Simulation summary

gas-phase Br⁻ elimination from CHFBr2⁻ (a complex of weakly interacting fragments) to form CHFBr was studied in ωB97M-V//ωB97X-D3(BJ) (remark: not checked against measurements), where its ΔE_diss(0 K) equals 0.51 eV.
Within ωB97M-V without VV10//ωB97X-D3(BJ), gaseous BMe2(OSiH3) (name: dimethyl(siloxy)borane) is found to have a dipole moment μ of 0.69 D.
Within r2SCAN+rVV10, In(NMe2)3 adsorbed on hydroxylated bixbyite In2O3(111), with 3.4 bridging OH per nm² (coverage 0.56 per nm², reacted: InC6H19N3 (with H from the surface, on In and O)) (remark: not checked against measurements; counts from the monomer, though the vapour can be largely dimers; other products may be lower) is found to have a ΔE_ads, reactive, from the gas phase (exothermic < 0) of -3.37 eV.
Li(Ga) in β-Ga2O3 (C2/m) (4-coordinate Ga site, mean Ga–O bond length 1.84 Å, spin-only moments 3 μB (charge +1) and 2 μB (charge 0), charge 0 in a higher-lying local minimum) was studied in HISS (remark: the spin is unsure; such values missed their lab check), where its emission bandwidth at 0 K for electron capture by a center of charge +1 equals 0.57 eV.